Simulation summary

We ran DFT-PBEsol on FeCoGa2 in P4/mmm and found that its net magnetic moment μ is 0.09 μ_B/atom.
When RhRuZn2 in Fm-3m is calculated with WC, the net magnetic moment μ is 0.21 μ_B/atom.
When Cd3Cu4O7 in Imm2 is calculated with DFT-PBEsol, the net magnetic moment μ is 0.02 μ_B/atom.
When MnFeNi2 in Pmmm (-3.6% uniaxial strain along [001]) is calculated with DFT-PBEsol, the net magnetic moment μ is 1.75 μ_B/atom.
We ran DFT-r2SCAN on CaMn2Sb2 in P-3m1 (6 GPa) and found that its net magnetic moment μ is 0.00 μ_B/atom.
When RuCo in Pm-3m is calculated with DFT-PBEsol, the net magnetic moment μ is 0.78 μ_B/atom.
When MnFe6Pt2Pd in P4mm (+0.5% uniaxial strain along [001]) is calculated with DFT-PBEsol, the net magnetic moment μ is 1.65 μ_B/atom.
We ran DFT-PBE on ordered Mg0.75Cd0.25NiO2 in Pm (at the lattice parameters of Mg3CdZn4O8) and found that its net magnetic moment μ is 0.50 μ_B/atom.
When HfFe in P-6m2 is calculated with DFT-PBE, the net magnetic moment μ is 0.00 μ_B/atom.
We ran DFT-PBEsol on CaZnFe4O8 in R3m and found that its net magnetic moment μ is 0.57 μ_B/atom.
We ran WC on CaCu5-type GdCo5 ([0001] axis strained uniaxially by -4.5%) and found that its net magnetic moment μ is 2.36 μ_B/atom. In experiments on unstrained GdCo5 (P6/mmm), the saturation moment per atom is 0.217 μB.
When Ag2CoSnO4 in C2/m (magnetic moments reversed on every other (001) plane) is calculated with DFT-PBE, the net magnetic moment μ is 0.00 μ_B/atom.